DFT results

[PBEsol] MnCu14Al (space group P4/mmm): net magnetic moment μ = 0.26 μ_B/atom
[PBEsol] YCo (space group P63/mmc): heat of formation = -0.14 eV/atom
[r²SCAN] Ba2Pt3AgSn4 (space group P-4m2): calculated energy band gap = 0.00 eV
[LDA] Ni4In3Sn2Sb (space group P3m1): electronic density of states near the Fermi level (within about 0.2 eV) = 0.386 states/eV per atom
[HISS] In8C4S2TeSe (space group Imm2): calculated energy band gap = 0.00 eV
[LDA] BaLaFeTaO6 (space group I-4): calculated energy band gap = 0.00 eV
[TASK] C10H4Br2N4S4 (space group P21/c), external pressure of 1 GPa: calculated energy band gap = 1.61 eV
[BEEF-vdW] W2CrSe4Te2 (space group P3m1), external pressure of 4 GPa: calculated energy band gap = 0.69 eV
[r2SCAN-L] MnCoSe2 (space group P-4m2) (remark: doubtful: it includes the strain energy of another functional's geometry): heat of formation = -0.41 eV/atom
[r²SCAN] vanadium monoboride (VB) (space group I41/amd), external pressure of 10 GPa: electronic density of states near the Fermi level (within about 0.2 eV) = 0.292 states/eV per atom
[r2SCAN+rVV10] ZrPt4S7Se3 (space group P3m1), +1.6% biaxial strain in the (0001) plane: perpendicular strain ε_⊥ along the (0001) normal = -2.415 %
[SOGGA] Fe3As (space group P63/mmc), parallel spin alignment: V/N = 11.4 A^3/atom